Calculated properties

triclinic Zn2MnTaO6 (No. 1); r2SCAN+U; bulk modulus 179 GPa
triclinic Tb10B2Br15 (No. 2); r2SCAN+rVV10; bulk modulus 33 GPa
monoclinic Ac4N2Te2S (No. 12); r2SCAN+rVV10; bulk modulus 53 GPa
monoclinic Sr3BiGaO6 (No. 14); DFT (r2SCAN); bulk modulus 83 GPa
monoclinic CoBiAs (No. 14); DFT (r2SCAN); bulk modulus 109 GPa
orthorhombic LaSeCl (No. 62); r2SCAN+rVV10; bulk modulus 71 GPa
SrLaSi2 (Amm2); DFT (r2SCAN); bulk modulus 56 GPa
Ti2RuPt5 (Pbam); DFT (r2SCAN); bulk modulus 263 GPa
rhombohedral La2Ir3Ga (No. 166); DFT (r2SCAN); bulk modulus 152 GPa
orthorhombic Sr3Zn8In3 (No. 71); DFT (r2SCAN); bulk modulus 50 GPa
Nb4Co5Sb5 (I-4); DFT (r2SCAN); bulk modulus 152 GPa
tetragonal LaMgRu2Ge2 (No. 99); DFT (r2SCAN); bulk modulus 92 GPa
D022 NbPd3 (I4/mmm); DFT (r2SCAN); bulk modulus 217 GPa
tetragonal CrRhPt2 (No. 123); DFT (r2SCAN); bulk modulus 237 GPa
orthorhombic MgHg2Te3 (No. 36); r2SCAN+rVV10; bulk modulus 41 GPa
CaY2Se4 (P2/m); r2SCAN+rVV10; bulk modulus 47 GPa
Ir4PtIn5 (P4/mmm); DFT (r2SCAN); bulk modulus 191 GPa
Ba4CaMg5 (P4/mmm); DFT (r2SCAN); bulk modulus 18 GPa
orthorhombic BaRu2Ge2 (No. 70); DFT (r2SCAN); bulk modulus 104 GPa
ZrTi5C6 (C2/m); DFT (r2SCAN); bulk modulus 253 GPa
tetragonal RhPd3Pt2 (No. 123); DFT (r2SCAN); bulk modulus 212 GPa
tetragonal Cu4Ge (No. 87); DFT (r2SCAN); bulk modulus 148 GPa
tetragonal lithium manganese dioxide; r2SCAN+U; bulk modulus 113 GPa
CaAl2Ge2O8 (P-3); DFT (r2SCAN); bulk modulus 100 GPa